DFT results

compound	system	functional	remark	result
reaction Ru(EtCp)2* → Ru(cyclo[C(CHCH3)CHCHCHCH])(EtCp)* + H* on Ru(0001) precovered with 5.0 O per nm²	periodic surface cell of 1.59 square nanometres	harmonic transition-state theory on RPBE//rev-vdW-DF2	the barrier may be too high, as the path starts above the reactants' lowest state; any barrier to entering the layer is left out; may be too fast, as any rise to the separated fragments isn't counted	decadic logarithm of the reactive sticking coefficient at 300 °C in the absence of blocking by the layer -18.7
reaction Cu(hfac)(vtms)* → Cu(CF3C(O)CC(CF3)O)(vtms)* + H* on Al-terminated θ-CuAl2(001) precovered with 5.5 CH3 per nm²	1.83 nm² cell, hfac: hexafluoroacetylacetonate, vtms: vinyltrimethylsilane, SiC5H12	harmonic transition-state theory on optB88-vdW//rev-vdW-DF2	the same calculation in rev-vdW-DF2 missed its lab check on clean surfaces' barriers; the surface itself rearranges; the layer rearranges into a higher form than its reference, and a lower one may exist; may be too fast, as any rise to the separated fragments isn't counted	decadic logarithm of the reactive sticking coefficient at 300 °C in the absence of blocking by the layer -2.4
reaction Rh(C2H4)2(Cp)* → Rh(C2H4)(Cp)* + C2H4* on Rh(111) precovered with 5.7 NH per nm²	periodic surface cell of 1.57 square nanometres	harmonic transition-state theory on RPBE//rev-vdW-DF2	may be too fast, as any rise to the separated fragments isn't counted	decadic logarithm of the reactive sticking coefficient at 300 °C in the absence of blocking by the layer -17.8
reaction Mo((CH3)3CN)2(N(CH3)2)2* → Mo((CH3)3CN)2(N(CH3)2)* + N(CH3)2* on Mo(110) precovered with 3.4 C2H5 per nm²	periodic surface cell of 1.75 square nanometres	harmonic transition-state theory on RPBE//rev-vdW-DF2	the barrier may be too high, as the path starts above the reactants' lowest state; may be too fast, as any rise to the separated fragments isn't counted	decadic logarithm of the reactive sticking coefficient at 300 °C in the absence of blocking by the layer -38.7
dissociation of SiH₃Cl* into SiH₂Cl* and H* on the Si-terminated (112) surface of tetragonal MoSi₂ precovered with 16.9 Si/nm²	periodic surface cell of 1.24 square nanometres	harmonic transition-state theory on r²SCAN+rVV10//rev-vdW-DF2	the same calculation in rev-vdW-DF2 missed its lab check on clean surfaces' barriers; the layer has a lower arrangement that the search missed; the surface itself rearranges; counts from the reactant's rearranged layer	log₁₀ of the surface reaction probability per collision from the gas phase at 300 °C -3.3
dissociation of adsorbed SiH₂Cl₂ into adsorbed SiHCl₂ and H on Co/Si-terminated CoSi(100) with 8.5 preadsorbed Cl atoms per nm²	periodic surface cell of 1.17 square nanometres	harmonic transition-state theory on rev-vdW-DF2	this method missed its lab check on clean surfaces' barriers; the surface itself rearranges; getting through the layer probably has a higher barrier	decadic logarithm of the reactive sticking coefficient at 300 °C in the absence of blocking by the layer -11.1
reaction C6H6* → cyclo[CCHCHCHCHCH]* + H* on Si-terminated C54-TiSi2(111) precovered with 18.4 Si per nm²	periodic surface cell of 1.36 square nanometres	harmonic transition-state theory on r²SCAN+rVV10//rev-vdW-DF2	the same calculation in rev-vdW-DF2 missed its lab check on clean surfaces' barriers; the surface itself rearranges; the layer rearranges into a lower form than its reference; the layer is metastable; only an estimate, as no saddle converged	log₁₀ of the surface reaction probability per collision from the gas phase at 300 °C -1.0
CH₃OH(a) → CH₃O(a) + H(a) on the Ir(111) surface with a preadsorbed fluorine density of 13.6 atoms/nm²	periodic surface cell of 1.03 square nanometres	harmonic transition-state theory on rev-vdW-DF2	this method missed its lab check on clean surfaces' barriers; any barrier to entering the layer is left out	decadic logarithm of the reactive sticking coefficient at 300 °C in the absence of blocking by the layer -0.5
reaction Si3H8* → SiH3SiHSiH3* + H* on Ru/Si-terminated CsCl-type RuSi(110) precovered with 1.2 dmbd per nm²	1.7 nm² cell, dmbd: 2,3-dimethylbutadiene	harmonic transition-state theory on r²SCAN+rVV10//rev-vdW-DF2	the same calculation in rev-vdW-DF2 missed its lab check on clean surfaces' barriers; the surface itself rearranges	decadic logarithm of the reactive sticking coefficient at 300 °C in the absence of blocking by the layer 0.0
the reaction AlFI2* → AlFI* + I* on Al/Rh-terminated RhAl(110)	-	harmonic transition-state theory on RPBE//rev-vdW-DF2	-	log₁₀ of the surface reaction probability per collision from the gas phase at 300 °C 0.0
surface reaction AlClI₂_ads → AlI₂_ads + Cl_ads on CoAl(110), Al/Co termination	-	harmonic transition-state theory on rev-vdW-DF2	this method missed its lab check on barriers	log₁₀ of the surface reaction probability per collision from the gas phase at 300 °C 0.0
surface reaction AlHCl₂_ads → AlHCl_ads + Cl_ads on IrAl(110), Al/Ir termination	-	harmonic transition-state theory on r²SCAN+rVV10//rev-vdW-DF2	the same calculation in rev-vdW-DF2 missed its lab check on barriers	log₁₀ of the surface reaction probability per collision from the gas phase at 300 °C 0.0
surface reaction CH₄_ads → CH₃_ads + H_ads on HfN(100), Hf/N termination	-	harmonic transition-state theory on rev-vdW-DF2	this method missed its lab check on barriers	log₁₀ of the surface reaction probability per collision from the gas phase at 300 °C -10.7
the reaction NbH3Cp2* → NbH2Cp2* + H* on Si-terminated NbSi2(10-12) precovered with 4.9 I per nm²	2.05 nm² cell	harmonic transition-state theory on RPBE//rev-vdW-DF2	the barrier may be far too high, as the path may not begin at the reactant's lowest pose; the layer rearranges into a higher form than its reference, and a lower one may exist; may be too fast, as any rise to the separated fragments isn't counted	decadic logarithm of the reactive sticking coefficient at 300 °C in the absence of blocking by the layer -33.7
surface reaction SiI₄(a) → SiI₃(a) + I(a) on the Si termination of TiSi(210) (unit cell axes b < c < a)	-	harmonic transition-state theory on rev-vdW-DF2	this method missed its lab check on barriers; it probably has a faster way to split	log₁₀ of the surface reaction probability per collision from the gas phase at 300 °C 0.0
the reaction Al(CH3)3* → Al(CH3)2* + CH3* on Al/Sc-terminated Al3Sc(111) precovered with 16.4 Al per nm²	1.16 nm² cell	harmonic transition-state theory on RPBE//rev-vdW-DF2	the surface itself rearranges; only an estimate, as no saddle converged	log₁₀ of the surface reaction probability per collision from the gas phase at 300 °C -0.6
splitting of surface-bound RuO₄ into adsorbed RuO₃ and one oxygen adatom on the aluminum-terminated (100) face of RuAl precovered with 22.3 ruthenium atoms per square nanometer	periodic surface cell of 1.07 square nanometres	harmonic transition-state theory on r²SCAN+rVV10//rev-vdW-DF2	the same calculation in rev-vdW-DF2 missed its lab check on clean surfaces' barriers; the surface itself rearranges; the layer rearranges into a lower form than its reference; the layer is metastable; may be too fast, as any rise to the separated fragments isn't counted	log₁₀ of the surface reaction probability per collision from the gas phase at 300 °C 0.0